We ran DFT-r2SCAN on caesium hypophosphite (space group Pnma, #62) and found that its shear modulus G is 3 GPa and its elastic modulus is 9 GPa.